First-principles data

## orthorhombic zirconium disilicide [Cmcm], H at an interstitial site (H_i)
PBEsol results
remark: not checked against measurements
ΔEf relative to the most stable H site (Zr-rich limit set by E_f = 0 for a native defect): 0.95 eV
ΔEf relative to the most stable H site (Si-rich limit set by E_f = 0 for a native defect): 0.36 eV
relative formation energy of H (most stable site = 0) at chemical potentials midway between the two limits: 0.04 eV

## trigonal Ni2Al3 [P-3m1], off-center H_Ni
r²SCAN results
remark: not checked against measurements
ΔEf relative to the most stable H site (Ni-rich limit set by E_f = 0 for a native defect): 1.09 eV
ΔEf relative to the most stable H site (Al-rich limit set by E_f = 0 for a native defect): 0.11 eV
relative formation energy of H (most stable site = 0) at chemical potentials midway between the two limits: 0.60 eV

## WSi2 [I4/mmm], off-center H on W's site
PBEsol results
remark: not checked against measurements
ΔEf relative to the most stable H site (W-rich limit set by E_f = 0 for a native defect): 5.91 eV
ΔEf relative to the most stable H site (Si-rich limit set by E_f = 0 for a native defect): 0.00 eV
relative formation energy of H (most stable site = 0) at chemical potentials midway between the two limits: 2.01 eV

## cubic rhodium aluminide [Pm-3m], off-center H_Al
r²SCAN results
remark: not checked against measurements
ΔEf relative to the most stable H site (Rh-rich limit set by E_f = 0 for a native defect): 0.00 eV
ΔEf relative to the most stable H site (Al-rich limit set by E_f = 0 for a native defect): 1.55 eV
relative formation energy of H (most stable site = 0) at chemical potentials midway between the two limits: 0.00 eV

## cubic cobalt monosilicide [P213], off-center H_Co
r²SCAN results
remark: not checked against measurements
ΔEf relative to the most stable H site (Co-rich limit set by E_f = 0 for a native defect): 1.74 eV
ΔEf relative to the most stable H site (Si-rich limit set by E_f = 0 for a native defect): 0.00 eV
relative formation energy of H (most stable site = 0) at chemical potentials midway between the two limits: 0.55 eV

## MoSi2 [I4/mmm], interstitial H
RPBE results
remark: not checked against measurements
ΔEf relative to the most stable H site (Mo-rich limit set by E_f = 0 for a native defect): 0.92 eV
ΔEf relative to the most stable H site (Si-rich limit set by E_f = 0 for a native defect): 0.56 eV
relative formation energy of H (most stable site = 0) at chemical potentials midway between the two limits: 0.00 eV

## orthorhombic titanium disilicide [Fddd], off-center H_Si, a < b < c
RPBE results
remark: not checked against measurements
ΔEf relative to the most stable H site (Ti-rich limit set by E_f = 0 for a native defect): 0.85 eV
ΔEf relative to the most stable H site (Si-rich limit set by E_f = 0 for a native defect): 2.53 eV
relative formation energy of H (most stable site = 0) at chemical potentials midway between the two limits: 1.69 eV

## orthorhombic platinum silicide [Pnma], off-center H_Si
RPBE results
remark: not checked against measurements; the crystal distorts easily, so it may depend on the cell
ΔEf relative to the most stable H site (Pt-rich limit set by E_f = 0 for a native defect): 0.00 eV
ΔEf relative to the most stable H site (Si-rich limit set by E_f = 0 for a native defect): 0.31 eV
relative formation energy of H (most stable site = 0) at chemical potentials midway between the two limits: 0.00 eV